DFT results

At the AM05 level, Cs2KMoI6 (Fm-3m) shows a volume of 46.6 Å³ per atom.